Simulation summary

Formula & System & Method & Volume per cation site [Å³] & Mean in-plane stress (positive if tensile) [GPa] \\
\hline
nonpolar orthorhombic Pbcn polymorph of HfO$_2$ at an Y cation fraction of 6.25% and a compensating O-vacancy site fraction of 1.56% & ε$_{xx}$ = ε$_{yy}$ = -2% referred to the polar phase's (001) plane, this phase's own lowest-energy orientation, one SQS realization, Hf$_{30}$Y$_2$O$_{63}$ & r2SCAN+rVV10 & 36.01 & -3.2 \\